Simulation summary

When an In atom (bonded to 4 O and 1 H; to 6 O without the defect; 1.93 Å from the defect) at interstitial H (charge -1; as H on metal; nearest metals In at 1.8 Å, In at 1.9 Å, In at 2.9 Å, In at 3.0 Å and Ga at 3.7 Å) in a-InGaO (In:Ga = 2:1) is calculated with HSE06 on r²SCAN geometries (remark: such values missed their lab check, which had only other elements; a learned potential made the glass; usually not the lowest form at this charge), the quadrupole coupling C_Q of ¹¹⁵In is -202 MHz.